HSE06 hybrid DFT run on rutile SnO2 in P42/mnm, Pd on Sn's site, charge -1, spin 1/2, about C2h symmetry, nucleus: Sn with 6 O at 2.05 to 2.09 Å, 3.68 Å from the atom with the most spin, mean of 2 alike (remark: rough, as it's sensitive to the k-mesh; the isotropic part lacks core polarization) finished: isotropic ¹¹⁹Sn hyperfine coupling a = -14.5 MHz, axial ¹¹⁹Sn hyperfine coupling b (A∥ = a + 2b) = -1.06 MHz